Simulation summary

- thermal ALD of MoSi2 on Mo/Si-terminated tetragonal MoSi2(110) from Mo((CH3)3CN)2(N(CH3)2)2, then SiHCl3, then H2, doses: 10 Pa for 2 s then 100 Pa for 10 s then 100 Pa for 10 s, with 5 s purges: a mean-field microkinetic model on optB88-vdW//rev-vdW-DF2 (worse than guessing on published processes) (remark: this model missed its lab check; growth from the precursor alone may be false; the model has no sink for the precursor's carbon, so any that stays limits growth; some by-products' volatility is assumed; saturation is unsure, as dense layers rebuild the surface; self-limited growth, with solid Si3N4 favoured) net Mo growth per cycle (400 °C) 0.32 atoms/nm², net Si growth per cycle (400 °C) 0.63 atoms/nm²
- thermal ALD of Mo on Mo(111) from MoO2Br2, then N2H4, doses: 10 Pa for 2 s then 100 Pa for 10 s, with 5 s purges: a mean-field microkinetic model on optB88-vdW//rev-vdW-DF2 (worse than guessing on published processes) (remark: this model missed its lab check; a real surface may go on oxidising; saturation is unsure, as dense layers rebuild the surface; no growth of Mo, with solid MoO2 favoured; that may be false, as this functional puts deposition too far uphill) net Mo growth per cycle (200 °C) 0.00 atoms/nm², net Mo growth per cycle (300 °C) 0.011 atoms/nm², net Mo growth per cycle (400 °C) 0.057 atoms/nm²